Calculated properties

With r2SCAN, we obtain for the point defect Br$_\text{Se}$ (next to 2 Hf and 1 Te) in a sheet of HfTeSe$_4$ (1 in 24) (remark: doubtful) a ΔE$_{sub}$ of 0.10 eV.

With MACE-MPA-0 (machine-learned potential), we obtain for monoclinic Zr$_4$IrPtNi$_2$Ge$_8$ in Cm an enthalpy of formation of -0.45 eV per atom.

Calculations on the point defect Va$_\text{K}$ (q = 0) in monoclinic KMgAuSe$_2$ in P2/c (30-atom cell, from the pure elements) with vdW-DF-cx (remark: doubtful: it includes the strain energy of another functional's geometry) yield a formation energy E$_f$ of 3.25 eV.

With PBEsol, we obtain for a (100)-oriented surface of tetragonal TaCo$_3$ in I4/mmm (9.0 Å film) an average nearest-neighbor distance ⟨d$_{NN}$⟩ of 2.492 Å, a film thickness (nucleus to nucleus) of 7.203 Å and a shortest nearest-neighbor distance of 2.436 Å.

With PBEsol, we obtain for S substituting for Se (site 1 of 2) in BaGa2Se4 in Cccm (1 in 16) a ΔE$_{sub}$ of -0.22 eV.

With PET-OMat-S (machine-learned potential), we obtain for orthorhombic CrRuPt$_4$ in Amm2 an enthalpy of formation of -0.08 eV per atom.

Calculations on the point defect Ni$_\text{Hf}$ (q = 0) in tetragonal HfTiNi$_2$Ge$_4$ in P4mm (32-atom cell) with PBEsol yield a mean density of states in a window of roughly ±0.4 eV centred on E$_F$ of 0.622 states/eV per atom.

Calculations on a (110)-oriented surface of monoclinic In$_6$Ga$_2$Bi in C2/m (8.5 Å film) with vdW-DF3-opt1 (remark: doubtful: it includes the strain energy of another functional's geometry) yield an E$_{surf}$ of 0.48 J/m2.

With PBEsol, we obtain for monoclinic Li$_2$AgVS$_3$Se in Cm a calculated band-gap energy of 1.22 eV.

With LDA, we obtain for a (100)-oriented surface of tetragonal Ir$_2$CoZn in I-4m2 (9.2 Å film) a mean density of states in a window of roughly ±0.2 eV centred on E$_F$ of 1.236 states/eV per atom, a spin polarization around the Fermi energy of -20.32 % and a largest on-site spin moment of 1.321 μ_B.

Calculations on monoclinic Cu$_4$MoSO$_{10}$ in Cm with PET-OMat-S (machine-learned potential) yield a cell volume per atom of 13.3 Å^3/atom.

With vdW-DF, we obtain for trigonal germanium monosulfide in P3m1 a calculated band-gap energy of 0.68 eV. In the lab, GeS (Pnma) shows a band gap of 1.6 eV.

Calculations on the point defect Te$_\text{Se}$ (site 2 of 3) in a sheet of PtSSe (1 in 9) with HSE06 (remark: doubtful: it includes the strain energy of another functional's geometry) yield a ΔE$_{sub}$ of 0.19 eV.

With r2SCAN, we obtain for MnNi2O4 in Fd-3m (remark: doubtful: two programs disagree under PBEsol) an enthalpy of formation of -1.44 eV per atom.

With r2SCAN, we obtain for a (110)-oriented surface of cubic MoMnIrSi in F-43m (8.4 Å film) (remark: doubtful) a net spin moment of 0.52 μB/atom.

With BEEF-vdW, we obtain for ScNi2Ga in Fm-3m a mean density of states in a window of roughly ±0.2 eV centred on E$_F$ of 0.606 states/eV per atom and a Fermi velocity averaged over the Fermi surface of 4.739 10⁵ m/s.